Simulation summary

1. VHfSi₄ (space group Amm2), (010) surface plane, 3.6 Å thick film: WC DOS near E_F (about ±0.2 eV) 1.270 states/eV per atom
2. CuSe₂ (space group Pnnm), (100) surface plane, 9.9 Å thick film: DFT (PBEsol) DOS near E_F (about ±0.2 eV) 0.583 states/eV per atom
3. AgCa (space group Cmcm), (001) surface plane, 7.0 Å thick film: DFT (PBE) DOS near E_F (about ±0.2 eV) 0.555 states/eV per atom
4. CdGeN₂ (space group P3m1): WC DOS near E_F (about ±0.2 eV) 0.128 states/eV per atom
5. CdAl₂ (space group I4/mmm), (100) surface plane, 7.6 Å thick film: DFT (PBEsol) DOS near E_F (about ±0.2 eV) 0.383 states/eV per atom
6. NiCoFe₂ (space group Pmmm), (110) surface plane, 6.1 Å thick film: DFT (PBEsol) (remark: doubtful) DOS near E_F (about ±0.2 eV) 1.095 states/eV per atom, spin polarisation in the vicinity of the Fermi level -66.42 %
7. PtRuNb₂ (space group P4/mmm), (110) surface plane, 8.1 Å thick film: DFT-LDA DOS near E_F (about ±0.2 eV) 0.975 states/eV per atom
8. GaPd₂ (space group Pnma), (001) surface plane, 15.6 Å thick film: r²SCAN+rVV10 DOS near E_F (about ±0.2 eV) 0.363 states/eV per atom
9. Ti2Te2P (space group R-3m), sheet, 1 layer: r²SCAN+rVV10 DOS near E_F (about ±0.2 eV) 0.404 states/eV per atom
10. C16 RhZr₂, (101) surface plane, 4.2 Å thick film: WC DOS near E_F (about ±0.2 eV) 1.223 states/eV per atom
11. Ni₄ReMo (space group C2/m): DFT (PBEsol) DOS near E_F (about ±0.2 eV) 0.670 states/eV per atom
12. Ti₂CN (space group R3̄m), (112̄0) surface plane, 7.6 Å thick film: DFT (PBE) DOS near E_F (about ±0.2 eV) 0.350 states/eV per atom
13. W2Mo (space group Cmmm), (010) surface, 14.3 Å film: DFT (PBE) DOS near E_F (about ±0.2 eV) 0.883 states/eV per atom
14. W, (111) surface plane, 12.9 Å thick film: DFT-LDA DOS near E_F (about ±0.2 eV) 0.616 states/eV per atom
15. tetragonal rutile VO₂: r²SCAN+rVV10 DOS near E_F (about ±0.2 eV) 0.431 states/eV per atom, spin polarisation in the vicinity of the Fermi level 100 %, max. atomic spin moment m_s 0.877 μ_B
16. Au, (001) surface plane, 6.1 Å thick film: DFT (PBE) DOS near E_F (about ±0.2 eV) 0.317 states/eV per atom